Mg4GaSn2 in P1 / r2SCAN meta-GGA / atomic volume 23.1 A^3/atom
tetragonal AgCd2AlS4 in I-42m / GW (G0W0 from r²SCAN) / computed energy band gap 2.72 eV
orthorhombic KCuAlF6 in Pnma / r2SCAN meta-GGA / shortest Al–F bond length 1.79 Å / shortest Cu–F bond length 1.87 Å / shortest K–F bond length 2.80 Å
rhombohedral YIr12B6 in R-3m / r2SCAN meta-GGA / Vzz(Y) -7.71 ×10²¹ V/m² / EFG asymmetry parameter η at the Y site 0.00 / Vzz(B) -0.58 ×10²¹ V/m² / EFG asymmetry parameter η at the B site 0.88 / size of the B NMR quadrupolar coupling CQ 0.569 MHz / max. NQR freq. (B) 0.320 MHz
tetragonal Rb2NpI5Cl in I4mm / r²SCAN+rVV10 / magnetic moment per atom 0.00 μ_B/atom
tetragonal Ca2Zn4SnGe3 in P-4m2 / r2SCAN meta-GGA / C_abs/V of a small sphere in water (400–700 nm) 9.7 μm²/μm³ / C_abs/V of a small sphere in water (700–1350 nm) 6.2 μm²/μm³
Ta2RhAl3 in P63/mmc / r2SCAN meta-GGA / shear modulus μ 116 GPa / modulus of elasticity in tension 289 GPa / Poisson's coefficient ν 0.25 / density ρ 9.93 g/cm³ / hydrostatic bulk modulus 191 GPa / universal elastic anisotropy (AU) 0.02
triclinic AmV2(P2O7)2 in P-1 / HSE06 hybrid DFT / largest unsigned sphere-projected magnetic moment among americium sites 6.13 μ_B / largest unsigned sphere-projected magnetic moment among vanadium sites 1.74 μ_B
monoclinic sulphur in Cc / r²SCAN+rVV10 shifted to the HSE06 gap / refractive index in the long-wavelength limit 2.14 / electronic dielectric constant 4.58 / refractive index at a wavelength of 589 nm 2.28 / birefringence in the long-wavelength limit 0.317 / Δn(589 nm) 0.409 / Abbe value 10 [measured: S (Fddd): refractive index = 2.038 (native sulphur); S (rhombic, Fddd): size of the birefringence = 0.29 (at 589 nm)]
C6H6 in Pbca / r²SCAN+rVV10 / b-axis hole effective mass 1.6 m_0 / a-axis hole effective mass 2.8 m_0 / effective hole mass along the crystallographic c axis 28 m_0
triclinic C6H8AgIN2 in P-1 / r²SCAN+rVV10 shifted to the HSE06 gap / direct absorption edge (α = 1 μm⁻¹) 3.44 eV / computed absorption edge offset above Eg 0.01 eV / direct absorption edge (α = 10 μm⁻¹) 4.35 eV / linear absorption coefficient (direct transitions, 589 nm) 0.00 per μm / theoretical maximum power conversion efficiency of a 0.5 μm thick solar cell from direct absorption 1.1 %
monoclinic Ba6AuP2N in P21/c / r²SCAN+rVV10 / density of states at the Fermi level 0.18 per eV per atom
orthorhombic RbPb2NpCl8 in Pmmm / HSE06 hybrid DFT / computed lowest direct bandgap 3.21 eV
TlBiMn2O6 in R3 / r²SCAN+U shifted to the HSE06 gap / refractive index in the long-wavelength limit 3.59 / electronic dielectric constant 12.9 / refractive index at a wavelength of 589 nm 1.50 / birefringence in the long-wavelength limit 0.147 / Δn(589 nm) 0.225 / direct absorption edge (α = 1 μm⁻¹) 1.07 eV
triclinic C20H16N6O8S2 in P-1 / r²SCAN+rVV10 / energy above the convex hull 316 meV per atom / cohesive energy Ec 5.01 eV per atom / density ρ 1.74 g/cm³
orthorhombic Zr3Pd4Ge2Si2 in Immm / r2SCAN meta-GGA / mean atoms-in-molecules (AIM) basin volume for Zr 14.5 Å³ / mean atoms-in-molecules (AIM) basin volume for Pd 17.8 Å³ / mean atoms-in-molecules (AIM) basin volume for Ge 20.2 Å³ / mean atoms-in-molecules (AIM) basin volume for Si 13.4 Å³